- V6O (P-31m): PET-OMat-S (machine-learned potential) volume 15.8 Å³ per atom
- Zr3Ta3Ir2 (Pmm2, orthorhombic): DFT (r2SCAN) volume 18.2 Å³ per atom